GeSi2N4 [P21/m], (010) surface, 7.4 Å film; rev-vdW-DF2; calculated lowest direct bandgap 1.040 eV